Q: What does PBE give for rhombohedral SnSiGeC (R3m, No. 160)?
A: The formation energy is 0.37 eV per atom.

Task: estimate the PET-OMat-S (machine-learned potential) result for orthorhombic GaCuSTe (Aem2, No. 39).
Answer: volume 23.5 Å³ per atom

Q: What does PBE give for trigonal MnCdSSe (P3m1, No. 156) (no spin)?
A: The energy relative to the ferromagnetic start is 1669 meV per Mn atom.

Q: What does r²SCAN+D3(BJ) give for trigonal GaInSe2 (P3m1, No. 156) (-0.75% biaxial strain in the (0001) plane)?
A: The volume is 26.7 Å³ per atom.

Task: estimate the r2SCAN result for SiGe (Imm2).
Answer: volume 21.3 Å³ per atom

Q: What does PBE+D3(BJ) give for Ti2W3 (Fmmm) (-1.5% biaxial strain in the (010) plane)?
A: The theoretical band gap is 0.00 eV.

Q: What does PBE+D3 give for rhombohedral ZnSiS3 (R3c, No. 161)?
A: The hole mass (harmonic mean over directions) is 0.648 m_e.

Task: estimate the PBEsol result for rhombohedral AlGaSb2 (R3m, No. 160) (-1.2% biaxial strain in the (0001) plane).
Answer: volume 28.5 Å³ per atom

Task: estimate the PBE result for rhombohedral PtHf3S8 (R-3m, No. 166).
Answer: hole mass (harmonic mean over directions) 0.695 m_e, shear modulus (Hill average) 25.34 GPa, Young's modulus (Hill average) 63.13 GPa, elastic constant C11 88.55 GPa and elastic constant C12 24.99 GPa

Q: What does SevenNet-0 (machine-learned potential) give for trigonal BiInCoNi2 (P3m1, No. 156) (remark: doubtful: it relaxed to a cell whose proportions differ from the given one's by over 8%)?
A: The volume is 18.5 Å³ per atom.

Task: estimate the PBE+D3(BJ) result for Zr2SSe3 (P-3m1) (on the lattice of Mo2SSe3).
Answer: mean distance to the nearest neighbour 2.582 Å and mean distance from the Zr site to its 6 nearest neighbours 2.598 Å

Q: What does SevenNet-l3i5 (machine-learned potential) give for MgSn3O4 (P4mm) (remark: doubtful: it includes the strain energy of another functional's geometry)?
A: The formation energy is -1.50 eV per atom.